First-principles data

LaZn<sub>3</sub>Si [I4mm] by r²SCAN -> density of electronic states g(E) within roughly 0.2 eV on either side of the Fermi level 0.258 states/eV per atom, Drude plasma energy ħω_p averaged over directions 3.906 eV, Drude ħω_p (ab-plane component) 4.340 eV, ω<sub>p</sub> ∥ c 2.844 eV, product of resistivity and electron mean free path, averaged over directions 21.84 10⁻¹⁶ Ω m², ρ<sub>0λ</sub> within the basal plane 18.83 10⁻¹⁶ Ω m²
Ru3Zn [P-6m2], +1% biaxial strain in the (10-10) plane by HISS -> density of electronic states g(E) within roughly 0.2 eV on either side of the Fermi level 0.385 states/eV per atom, Fermi velocity averaged over the Fermi surface 7.256 10⁵ m/s, energy relative to the unstrained structure 4.802 meV/atom, average in-plane stress (σ<sub>xx</sub> + σ<sub>yy</sub>)/2 (tensile > 0) 5.627 GPa
Ti<sub>4</sub>O [Pm-3m] by HSE -> density of electronic states g(E) within roughly 0.2 eV on either side of the Fermi level 0.478 states/eV per atom, Hill-averaged shear modulus G<sub>H</sub> 105.7 GPa, aggregate Young's modulus Y (VRH) 262.8 GPa, C<sub>11</sub> 276.2 GPa, C<sub>12</sub> 117.8 GPa, C<sub>44</sub> 128.2 GPa
WGe<sub>2</sub> [I4/mmm], +0.75% uniaxial strain along [100] by BEEF-vdW -> density of electronic states g(E) within roughly 0.2 eV on either side of the Fermi level 0.303 states/eV per atom, Fermi velocity averaged over the Fermi surface 4.415 10⁵ m/s, energy relative to the unstrained structure 0.624 meV/atom, stress along the uniaxial loading direction (positive for tension) 1.927 GPa
Mo6PtAg [Pm-3] by LDA -> density of electronic states g(E) within roughly 0.2 eV on either side of the Fermi level 0.793 states/eV per atom
BaCrF<sub>6</sub> [R-3m], at 12 GPa by GGA-PBEsol -> density of electronic states g(E) within roughly 0.2 eV on either side of the Fermi level 0.862 states/eV per atom, spin polarization near the Fermi level 100 %, largest local magnetic moment (spin contribution) 1.668 μB
CaZrIr<sub>2</sub> [P4/mmm], -3% biaxial strain in the (001) plane by HSE -> density of electronic states g(E) within roughly 0.2 eV on either side of the Fermi level 0.272 states/eV per atom, energy relative to the unstrained structure 30.22 meV/atom, average in-plane stress (σ<sub>xx</sub> + σ<sub>yy</sub>)/2 (tensile > 0) -8.536 GPa
PdAu<sub>2</sub>Zn<sub>2</sub> [R-3m], at 4.5 GPa by LAK -> density of electronic states g(E) within roughly 0.2 eV on either side of the Fermi level 0.207 states/eV per atom
La2Zn3 [P-3m1] by GGA-PBEsol -> density of electronic states g(E) within roughly 0.2 eV on either side of the Fermi level 0.670 states/eV per atom, Hill-averaged shear modulus G<sub>H</sub> 30.66 GPa, aggregate Young's modulus Y (VRH) 73.86 GPa, C<sub>11</sub> 89.67 GPa, C<sub>12</sub> 28.56 GPa, C<sub>13</sub> 22.80 GPa
SrCuNiP<sub>2</sub> [I-4m2] by HSE -> density of electronic states g(E) within roughly 0.2 eV on either side of the Fermi level 0.223 states/eV per atom, Hill-averaged shear modulus G<sub>H</sub> 73.51 GPa, aggregate Young's modulus Y (VRH) 179.0 GPa, C<sub>11</sub> 189.4 GPa, C<sub>12</sub> 61.90 GPa, C<sub>13</sub> 62.55 GPa
MnRuNiAl [F-43m] by HSE -> density of electronic states g(E) within roughly 0.2 eV on either side of the Fermi level 0.350 states/eV per atom, spin polarization near the Fermi level 26.37 %, largest local magnetic moment (spin contribution) 3.986 μB
ordered Zr<sub>1.5</sub>Ti<sub>1.5</sub>Te<sub>2</sub> [Amm2] by r2SCAN+D3(BJ) (remark: doubtful) -> density of electronic states g(E) within roughly 0.2 eV on either side of the Fermi level 0.456 states/eV per atom
Ag3Cu [P4/mmm] by GGA-PBEsol -> density of electronic states g(E) within roughly 0.2 eV on either side of the Fermi level 0.274 states/eV per atom, Hill-averaged shear modulus G<sub>H</sub> 38.28 GPa, aggregate Young's modulus Y (VRH) 104.4 GPa, C<sub>11</sub> 192.9 GPa, C<sub>12</sub> 78.08 GPa, C<sub>13</sub> 114.4 GPa
NbRu<sub>5</sub>Si<sub>4</sub> [P4/mmm] by GGA-PBEsol (remark: doubtful) -> density of electronic states g(E) within roughly 0.2 eV on either side of the Fermi level 0.345 states/eV per atom
PtSeTe [P-3m1], -0.75% uniaxial strain along [1-100] by r2SCAN+D3(BJ) -> density of electronic states g(E) within roughly 0.2 eV on either side of the Fermi level 0.353 states/eV per atom, energy relative to the unstrained structure 0.457 meV/atom, stress along the uniaxial loading direction (positive for tension) -0.929 GPa
Co<sub>3</sub>CuAl<sub>2</sub> [P4mm], +3% biaxial strain in the (001) plane, other dimensions held by optB88-vdW -> density of electronic states g(E) within roughly 0.2 eV on either side of the Fermi level 0.790 states/eV per atom, spin polarization near the Fermi level -38.78 %, largest local magnetic moment (spin contribution) 1.410 μB, energy relative to the unstrained structure 20.77 meV/atom, average in-plane stress (σ<sub>xx</sub> + σ<sub>yy</sub>)/2 (tensile > 0) 8.984 GPa
Ga<sub>5</sub>PN<sub>2</sub>Sb<sub>2</sub> [R3m] by WC -> density of electronic states g(E) within roughly 0.2 eV on either side of the Fermi level 0.233 states/eV per atom
Cu<sub>2</sub>As [P4/nmm] by LDA (VWN) -> density of electronic states g(E) within roughly 0.2 eV on either side of the Fermi level 0.354 states/eV per atom
Y<sub>4</sub>RuNi<sub>3</sub> [P4/mmm] by GGA-PBEsol -> density of electronic states g(E) within roughly 0.2 eV on either side of the Fermi level 0.542 states/eV per atom, Hill-averaged shear modulus G<sub>H</sub> 42.76 GPa, aggregate Young's modulus Y (VRH) 112.2 GPa, C<sub>11</sub> 176.2 GPa, C<sub>12</sub> 58.49 GPa, C<sub>13</sub> 66.99 GPa
La<sub>2</sub>PtAl<sub>3</sub> [R-3m] by HSEsol -> density of electronic states g(E) within roughly 0.2 eV on either side of the Fermi level 0.435 states/eV per atom
LaHf2Zn [P4/mmm] by MS-PBEl -> density of electronic states g(E) within roughly 0.2 eV on either side of the Fermi level 0.666 states/eV per atom, Fermi velocity averaged over the Fermi surface 3.370 10⁵ m/s
WAl<sub>2</sub> [Cmcm], at 3 GPa by optB86b-vdW -> density of electronic states g(E) within roughly 0.2 eV on either side of the Fermi level 0.263 states/eV per atom
In<sub>3</sub>Te<sub>4</sub> [R-3m], +1% biaxial strain in the (0001) plane by HSE06+D3(BJ) -> density of electronic states g(E) within roughly 0.2 eV on either side of the Fermi level 0.175 states/eV per atom, energy relative to the unstrained structure 1.623 meV/atom, average in-plane stress (σ<sub>xx</sub> + σ<sub>yy</sub>)/2 (tensile > 0) 0.897 GPa
MoPd<sub>5</sub> [Cmmm] by HSE -> density of electronic states g(E) within roughly 0.2 eV on either side of the Fermi level 0.549 states/eV per atom
MgAl<sub>3</sub> [Pm-3m] by SCAN -> density of electronic states g(E) within roughly 0.2 eV on either side of the Fermi level 0.320 states/eV per atom
ScNb<sub>2</sub>Ru<sub>3</sub> [P4/mmm] by HSE (remark: doubtful) -> density of electronic states g(E) within roughly 0.2 eV on either side of the Fermi level 0.355 states/eV per atom
ordered Hf<sub>1.5</sub>Zr<sub>0.5</sub>Al [P-3m1] by v2-sregTM -> density of electronic states g(E) within roughly 0.2 eV on either side of the Fermi level 0.885 states/eV per atom
CaTi2Ir2 [I4/mmm] by rMS-RPBEl -> density of electronic states g(E) within roughly 0.2 eV on either side of the Fermi level 0.798 states/eV per atom
L21 TiCo<sub>2</sub>Ga by r2SCAN+SOC -> density of electronic states g(E) within roughly 0.2 eV on either side of the Fermi level 0.336 states/eV per atom, largest local magnetic moment (spin contribution) 0.803 μB, largest absolute orbital contribution to an atom's magnetic moment 0.017 μB
ordered W<sub>0.75</sub>Mo<sub>0.25</sub>C [Cmm2] by HSE -> density of electronic states g(E) within roughly 0.2 eV on either side of the Fermi level 0.115 states/eV per atom
Zr<sub>2</sub>Ag<sub>3</sub>Ge [Pmm2] by N12 -> density of electronic states g(E) within roughly 0.2 eV on either side of the Fermi level 0.420 states/eV per atom
WMoIrRu [Pmmm] by r²SCAN -> density of electronic states g(E) within roughly 0.2 eV on either side of the Fermi level 0.730 states/eV per atom, Fermi velocity averaged over the Fermi surface 6.293 10⁵ m/s, Drude plasma energy ħω_p averaged over directions 7.769 eV, product of resistivity and electron mean free path, averaged over directions 5.962 10⁻¹⁶ Ω m²